Calculated properties

Q: What does HSE06 give for tetragonal V1 W3 (P4/mmm, tetragonal)?
A: The formation energy per atom is -0.09 eV atom⁻¹.

Task: estimate the r²SCAN result for CaIrP (P-6m2).
Answer: formation energy per atom -1.02 eV atom⁻¹

Task: estimate the optB88-vdW result for rhombohedral Ge1 In2 S5 Sn1 (R3m, rhombohedral).
Answer: formation energy per atom -0.65 eV atom⁻¹

Task: estimate the MACE-MPA-0 (machine-learned potential) result for tetragonal As3 In5 P2 (I4̄m2, tetragonal).
Answer: formation energy per atom -0.24 eV atom⁻¹

Q: What does r²SCAN give for K3Ag3Sb2 (R-3m)?
A: The formation energy per atom is -0.43 eV atom⁻¹.

Task: estimate the LDA result for monoclinic Al3 As3 Ga1 P1 (Cm, monoclinic).
Answer: formation energy per atom -0.47 eV atom⁻¹

Q: What does OFR2 give for orthorhombic Ge2 Sn1 Ta1 (Pmc2₁, orthorhombic)?
A: The formation energy per atom is 0.30 eV atom⁻¹.

Task: estimate the r²SCAN result for monoclinic At1 Ba1 H1 O1 (C2/m, monoclinic).
Answer: formation energy per atom -2.07 eV atom⁻¹

Task: estimate the LAK result for trigonal Cu2 Na1 Rb1 Se2 (P3̄m1, trigonal) (remark: doubtful: it includes the strain energy of another functional's geometry).
Answer: formation energy per atom -0.79 eV atom⁻¹

Q: What does HSE06 give for orthorhombic Mo2 Nb1 P4 Ta1 (Amm2, orthorhombic)?
A: The formation energy per atom is -0.91 eV atom⁻¹.

Task: estimate the PBEsol result for tetragonal Ni1 Ru2 Y3 (P4/mmm, tetragonal).
Answer: formation energy per atom -0.31 eV atom⁻¹

Q: What does PBEsol give for Sr2OsRuFe2Si4 (C222) (remark: not the ground state)?
A: The formation energy per atom is -0.49 eV atom⁻¹.

Q: What does r²SCAN give for tetragonal K1 Li1 Na1 S4 V1 (I4̄, tetragonal)?
A: The formation energy per atom is -1.30 eV atom⁻¹.

Q: What does MS2 give for trigonal Hg1 O6 Pb2 Zn3 (P3m1, trigonal) (remark: doubtful: it includes the strain energy of another functional's geometry)?
A: The formation energy per atom is -1.00 eV atom⁻¹.

Task: estimate the PBEsol result for tetragonal Na2 Nb1 O4 Rb1 (I4̄2m, tetragonal).
Answer: formation energy per atom -2.22 eV atom⁻¹

Task: estimate the r²SCAN result for tetragonal Cd3 Sn1 Te4 (I4̄2m, tetragonal).
Answer: formation energy per atom -0.39 eV atom⁻¹